DFT results

CsCl-type AgLi [Pm-3m] / LDA+SOC / computed band gap 0.0 eV
tetragonal intermetallic Ag8Ga [No. 139], on the lattice of Ag8Pb / r2SCAN / ⟨dNN⟩ 2.953 Å / average nearest-neighbor distance at the 12-coordinate Ga site 2.956 Å
rhombohedral titanium niobium chromium nitride TiNb2CrN4 [No. 160] / PET-OMat-S (machine-learned potential) / minimum optical phonon frequency ω_min at the Γ point (imaginary modes negative) 103.5 cm⁻¹
tetragonal barium strontium tin oxide BaSr2SnO [No. 123] / MS1 / ΔHf -1.5 eV atom⁻¹
hexagonal intermetallic TiAgGa [No. 194] / PBEsol / elastic stiffness coefficient c33 177.5 GPa / elastic stiffness coefficient c44 49.20 GPa / Voigt-Reuss-Hill Poisson ratio ν_VRH 0.303 / longitudinal sound speed in the polycrystalline material 5.085 km s⁻¹ / speed of sound (shear waves, polycrystal) 2.702 km s⁻¹ / θD from the mean sound velocity 357.4 K
CuFePb [P4/nmm] / PBEsol+DMFT / largest screened d-shell local moment in the paramagnetic phase 2.137 Bohr magnetons / maximum equal-time d-shell moment 2.499 Bohr magnetons
tetragonal intermetallic HgZr2Mo [No. 123] / PET-OMat-S (machine-learned potential) / minimum optical phonon frequency ω_min at the Γ point (imaginary modes negative) 90.27 cm⁻¹
tetragonal intermetallic Pd2Co3Pt2Ni [No. 119], +1.5% biaxial strain in the (100) plane / r2SCAN+rVV10 / electron spin polarization in an energy window around EF -64.81 % / maximum local spin moment 2.236 Bohr magnetons
rhombohedral lutetium copper oxide LuCuO2 [No. 166], -2.4% uniaxial strain along [1-100], other dimensions held / HSE06 / computed band gap 3.9 eV
monoclinic K2MgSe3SiTe [No. 8] / PBEsol / average nearest-neighbor distance at the 14-coordinate K site 3.618 Å
rhombohedral AlClS [No. 160] / r2SCAN+rVV10 / median optical excitation energy 8.463 eV
Ti4Mn [I4/m] / RPA@r2SCAN / ΔHf -0.1 eV atom⁻¹